Computed values

Q: What does RPBE//rev-vdW-DF2 give for SiH3SiH2SiH2 adsorbed on silicon-terminated Mo3Si(110) after deposition of 8.9 at./nm² of silicon (cell cross-section 1.35 nm^2) (remark: the same calculation in rev-vdW-DF2 missed its lab check on clean surfaces)?
A: The formation energy (against SiH4(g) and H2(g)) is 0.22 eV.

Task: estimate the ωB97M-V//ωB97X-D3(BJ) result for gaseous V(NtBu)H3 (name: (tert-butylimido)trihydridovanadium).
Answer: change in the anion's energy on relaxing from the neutral's geometry -0.56 eV

Q: What does r²SCAN give for a Ga atom (neighbours O at 1.82, 1.88 and 1.94 Å; H at 1.52 Å; nearest metal Zn at 2.77 Å; 1.52 Å from the defect) at an O vacancy holding one H (charge -1; as H on metal; the missing O was bonded to 1 In, 1 Ga and 1 Zn; nearest metals In at 1.7 Å, Ga at 1.8 Å, Ga at 2.7 Å, Ga at 3.1 Å and In at 3.7 Å) in amorphous indium gallium zinc oxide with an atomic ratio of In:Ga:Zn = 3:2:1 (remark: such values missed their lab check; a learned potential made the glass; metals trap two of the electrons, and in HSE06 such forms are almost never as stable as charge +1; includes a lasting rearrangement of the glass)?
A: The quadrupole coupling C_Q of ⁷¹Ga is -37.8 MHz and the field-gradient asymmetry η is 0.75.

Task: estimate the DD-PBE0 on r²SCAN+rVV10 geometries result for Na/F co-doped BaZrO3 perovskite (1 Na replacing Ba and 1 F replacing O per 8 f.u.) (lowest-total-energy arrangement found, relaxed lattice and positions, Amm2) (remark: not checked against measurements).
Answer: calculated band gap 5.19 eV

Task: estimate the r²SCAN on r²SCAN+rVV10 geometries result for an O atom (bonded to C, and to Ti of the surface) of intact adsorbed COS on bare (001) surface of C54-TiSi2 (adsorption density 0.64 nm⁻²) (remark: the thin slab distorts; the surface is metastable, as it has a lower form; partly dissociated, with a bond stretched by over 18%).
Answer: Bader charge of O (ground state) -1.16 e, Bader charge of O (with the core hole, counting its charge) -0.74 e and adsorbate's gain of Bader electrons with the core hole (which overstates the charge transfer) 0.75

Q: What does rev-vdW-DF2 with HSE06 band edges give for Zr on Sb's site in orthorhombic Sb2Se3 (space group Pnma) (on the 4c site with 5 Se neighbours at a mean 2.84 Å, with the pure elements as reservoirs) (remark: not checked against measurements)?
A: The formation energy with Fermi level in mid gap is -2.67 eV and the most stable charge with Fermi level in mid gap is 1 e.

Task: estimate the HSE06 ΔSCF on r²SCAN+rVV10 geometries result for a W atom (in C10H24N3O3W; bonded to 3 N, and to O of the surface) of the adsorbed product of the step O-W(NtBu)2(NMe2)* + O3 → O-W(NtBu)2(NMeCH2-OOOH)* (earlier: W(NtBu)2(NMe2)2 binds at O-H and loses NMe2 as HNMe2) on α-cristobalite SiO2(101) surface with 4.9 single silanol groups per nm² (adsorption density 0.61 nm⁻²) (remark: its lab check passed, but had no case like this; its calibration, in a metal, may not carry over; the product may have lower forms; less sure for a transition metal in a compound).
Answer: core-level W 4f7/2 binding energy (from the vacuum level of the adsorbate-free surface, calibrated to one measured line) 39.51 eV

Task: estimate the HISS result for Mg incorporated on the Si sublattice next to the H interstitial in 4H-SiC (space group P6_3mc) (Si k-site, spin moment 2 μB at q = +1, 1 μB at q = 0, not the ground-state structure at q = +1 but a metastable one) (remark: such values missed their lab check).
Answer: relaxation energy (charge +1, from the geometry of charge 0) 0.37 eV, Huang Rhys factor (charge +1, from the geometry of charge 0) 6.0, effective phonon energy (charge +1, along the +1/0 configuration coordinate) 53 meV, relaxation energy (charge 0, from the geometry of charge +1) 0.44 eV, Huang Rhys factor (charge 0, from the geometry of charge +1) 6.8 and effective phonon energy (charge 0, along the +1/0 configuration coordinate) 57 meV

Task: estimate the RPBE result for a germanium dangling bond back-bonded to three germanium atoms near the interface of GeO2 with Ge(111) (1.0 Å into the Ge from interface 1, total charge 0, reaction: Ge• + H2 → Ge-H + H) (remark: one path at one site in one model; the released atom ends up bonded, not free; may include a change elsewhere in the stack; the reactants have a lower arrangement; not checked against measurements).
Answer: forward barrier 0.89 eV and reaction energy (final less initial state) 0.16 eV

Q: What does r²SCAN give for Al,H-codoped polar orthorhombic ZrO2 (Pca2₁) with Al on 3.12% of cation sites and H on 1.56% of anion sites (zero external stress, one Zr31AlO63H SQS supercell, one domain, index 1 for the long axis and 3 for the polar axis, pointing along P relative to fluorite) (remark: not checked against measurements)?
A: The elastic constant C11 is 338 GPa, the elastic constant C22 is 378 GPa, the elastic constant C33 is 371 GPa, the elastic constant C23 is 124 GPa, the elastic constant C13 is 99 GPa and the elastic constant C12 is 129 GPa.

Task: estimate the DFT-LDA result for antipolar Pbca-Hf0.25Zr0.75O2 with 12.5% of the host cations replaced by gallium and 3.12% of the oxygen sites left vacant to compensate (zero external stress, random alloy modelled by one Zr21Hf7Ga4O62 SQS) (remark: not checked against measurements; the polar phase is strongly distorted).
Answer: energy relative to the polar Pca21 phase 12.6 meV per formula unit

Task: estimate the harmonic transition-state theory on RPBE//rev-vdW-DF2 result for NH2* + O* → NH* + OH* on Al/Cu-terminated η2-CuAl(001) (b < c < a setting).
Answer: log10 of the forward rate constant in s⁻¹ (200 °C, per site at unit coverages) 1.9, log10 of the forward rate constant in s⁻¹ (300 °C, per site at unit coverages) 3.7, log10 of the forward rate constant in s⁻¹ (400 °C, per site at unit coverages) 5.1 and log10 of the backward rate constant in s⁻¹ (300 °C, per site at unit coverages) 9.4